Compound	Case	Theory	Remark	Result
silicon (100) surface in the 2×1 reconstruction with one chlorine atom at each end of every dimer	etch step (*Ge)2(*SiCl)SiCl + HCl(g) → (*Ge)(*SiCl)SiCl2 + *GeH (HCl breaking the Si-Ge back bond; Ge in place of two of the site's Si neighbours), 1.18 nm² cell	HSE06-D3(BJ)//r2SCAN+rVV10	its k-points omit Γ, so the gap may be too wide	calculated energy gap E$_g$ of the thin slab with its surface states prior to the reaction 1.95 eV; HOMO level of the slab before the etch step (E$_{vac}$ = 0) -6.48 eV; E$_{LUMO}$ − E$_{vac}$ of the slab before reaction -4.54 eV; calculated gap between the highest occupied and lowest unoccupied levels of the thin slab at the TS, including surface states 1.94 eV; calculated HOMO–LUMO gap of the thin slab with the reaction products adsorbed, including surface states 2.03 eV
α-cristobalite SiO$_2$(101) surface with 4.9 single silanol groups/nm²	reaction O-H* + NbF5 → O-NbF4* + HF (first ligand exchange), 1.63 nm² cell	HSE06-D3(BJ)//r2SCAN+rVV10	-	calculated initial band gap E$_g$ of the thin slab with its surface states 7.75 eV; E$_{HOMO}$ (slab, vs. vacuum, before reaction) -9.19 eV; vacuum-referenced LUMO level of the slab prior to the reaction -1.44 eV; calculated gap between the highest occupied and lowest unoccupied levels of the thin slab at the transition state (surface states included) 5.81 eV; calculated post-reaction bandgap of the thin slab with surface states included and any volatile product desorbed 5.44 eV; E$_{HOMO}$ (slab, vs. vacuum, after reaction, any gas product removed) -9.26 eV